Simulation summary

W(110) (clean surface), O atom (bonded to N, and to W of the surface) of intact adsorbed NO, coverage 0.88 per nm²
functional: r2SCAN on r2SCAN+rVV10 geometries
remark: at best metastable, as a reacted form is lower
initial-state Bader charge of O (no core hole): -0.65 e
Bader charge of O with the core hole (hole charge included): -0.47 e
increase in the adsorbate's Bader electron population with the core hole (an overestimate of the charge transfer): 0.78